{"formula": "Nb3Re3Si2P", "sg": "P-62m", "xc": "PBE", "formation energy from the elements [eV per atom]": -0.50}
{"formula": "tetragonal Be1 Ge1 Na2 O4", "sg": "I-4", "xc": "r2SCAN", "V/N [Å^3/atom]": 11.1}
{"formula": "monoclinic K1 Nb3 O12 Th2", "sg": "C2/c", "xc": "r2SCAN", "calculated band gap E_g [eV]": 4.17}
{"formula": "HoMo6S8", "sg": "R-3", "xc": "r2SCAN+rVV10", "remark": "4f moments left out", "magnetization M [μ_B/atom]": 0.00}
{"formula": "RbSn2IBr4", "sg": "I4/mcm", "xc": "r2SCAN+rVV10", "ρ_calc [g cm⁻³]": 4.62, "E_hull (compound itself excluded from the hull) [meV per atom]": 28, "energy of cohesion [eV per atom]": 2.96}
{"formula": "monoclinic Ba1 H7 Sr1 Y1", "sg": "Cm", "xc": "r2SCAN+rVV10", "magnetization M [μ_B/atom]": 0.00}
{"formula": "orthorhombic Pt1 Si1 Zn1", "sg": "Pnma", "xc": "r2SCAN", "formation energy from the elements [eV per atom]": -0.51}
{"formula": "CrB-type HfPt", "xc": "r2SCAN", "Allen-Dynes logarithmic average frequency ω_ln calculated with the r2SCAN functional [meV]": 8.5, "λ⟨ω²⟩ (r2SCAN) [meV²]": 44}
{"formula": "cubic F1 K4 Se4 Ta1", "sg": "P-43m", "case": "gap: HSE06", "xc": "the Bethe-Salpeter equation (on r2SCAN's bands)", "Bethe-Salpeter binding energy E_b of the first singlet exciton [eV]": 1.745, "energy of the first bright exciton relative to the lowest singlet exciton [meV]": 252, "energy of the first non-dark singlet exciton relative to the lowest singlet [meV]": 252, "total oscillator strength per unit volume of the lowest-energy bright exciton [per nm³]": 0.61, "lowest bright exciton oscillator strength for optimally polarised light [per nm³]": 0.6, "exciton singlet–triplet splitting [meV]": 285.0}
{"formula": "Cs3Bi2Cl9", "sg": "P-3m1", "xc": "r2SCAN+rVV10", "ω_max(Γ) without LO-TO splitting [cm-1]": 291, "frequency of the most intense Raman mode in the 120–400 cm⁻¹ range [cm-1]": 291, "Raman efficiency of the most intense line between 120 and 400 cm⁻¹ [10⁻⁹ per cm and steradian]": 494.8, "total Raman efficiency S_tot in the 120–400 cm⁻¹ window without LO lines [10⁻⁹ per cm and steradian]": 850.7, "area of the dominant Raman band in the 120–400 cm⁻¹ window normalised to the whole-spectrum area [%]": 33}
{"formula": "bartelkeite (PbFeGe3O7(OH)2·H2O)", "xc": "derived from harmonic phonons (r2SCAN+U, with PBEsol+U's Born charges)", "C_V/V (r2SCAN+U, harmonic, T = 298 K) [MJ/(m³·K)]": 2.52}
{"formula": "orthorhombic B2 Hf1 Mo1", "sg": "Amm2", "xc": "PBEsol", "resistivity of a square wire of width 8 nm at room temperature [μΩ·cm]": 33.6}
{"formula": "orthorhombic Rh1 Si1 Y1", "sg": "Pnma", "xc": "r2SCAN", "V/N [Å^3/atom]": 18.0}
{"formula": "Sn2NBr", "sg": "C2/c", "xc": "optB86b-vdW", "V/N [Å^3/atom]": 24.5}
{"formula": "Ti4MoC5", "sg": "R-3m", "xc": "r2SCAN", "ρ_calc [g cm⁻³]": 5.68, "E_hull (compound itself excluded from the hull) [meV per atom]": 39, "energy of cohesion [eV per atom]": 7.04, "D(E_F) [per eV per atom]": 0.21}
{"formula": "SrS4O13", "sg": "P1", "case": "no spin", "xc": "r2SCAN+rVV10", "ρ_calc [g cm⁻³]": 2.68, "energy of cohesion [eV per atom]": 4.46}
{"formula": "Ba2IrSiC6", "sg": "P-6m2", "xc": "r2SCAN, from the optical spectrum", "plasma frequency of the Drude term [eV]": 4.22}
{"formula": "wurtzite-derived Zn3MoN4", "case": "start: r²SCAN", "xc": "GW (G0W0@r2SCAN)", "calculated band gap E_g [eV]": 3.33}
{"formula": "KSbSe2", "sg": "R-3m", "xc": "r2SCAN, of the electrons alone", "n": 3.048, "double refraction": 1.117}
{"formula": "rhombohedral Ge4 Rh1 Ru3", "sg": "R3", "xc": "r2SCAN", "magnetization M [μ_B/atom]": 0.12}
{"formula": "tetragonal Lu1 Sb1 Te1", "sg": "P4/nmm", "xc": "r2SCAN", "V/N [Å^3/atom]": 27.1}
{"formula": "orthorhombic F2 O1 Te1", "sg": "P212121", "xc": "r2SCAN+rVV10", "calculated minimum direct band gap [eV]": 4.46}
{"formula": "CuTi4N3", "sg": "P63/mmc", "xc": "r2SCAN", "V/N [Å^3/atom]": 10.9}
{"formula": "cubic H6 Mg2 Os1", "sg": "Fm-3m", "xc": "r2SCAN", "magnetization M [μ_B/atom]": 0.00}